According to r²SCAN, a Ga atom (bonded to 5 O; 3.92 Å from the defect) at an O vacancy (charge +2; the missing O was bonded to 2 In and 1 Ga; nearest metals In at 2.3 Å, Ga at 2.9 Å, In at 3.0 Å, Ga at 3.7 Å and Ga at 3.8 Å) in amorphous InGaZnO4 (remark: not checked against measurements; a learned potential made the glass; without the cell's charged background, about 0.2 eV higher per unit of positive charge; with the core hole its sign may differ) has a ΔE$_B$(Ga 1s, initial state) with respect to the pristine-film Ga average of 0.01 eV and an initial-state gallium 1s core-electron binding energy minus that of the same atom without the defect of -0.04 eV.